Computed values

When the tetragonal Mg3Sc(AsO4)(SO4)3 (100) surface (space group P-4m2, #115) is calculated with DFT (r2SCAN), the surface energy is 0.4 J/m². When the pyrochlore lutetium dititanate (111) surface (space group Fd-3m, #227) is calculated with DFT (r2SCAN) (remark: may be polar), the surface energy is 1.5 J/m². We ran r²SCAN+U+rVV10 on the rhombohedral Cu15O8 (01-15) surface (space group R-3m, #166) and found that its surface energy is 0.9 J/m². When the monoclinic Sr5Cu12GeSi6Se24 (130) surface (space group C2, #5) is calculated with DFT (r2SCAN), the surface energy is 0.3 J/m².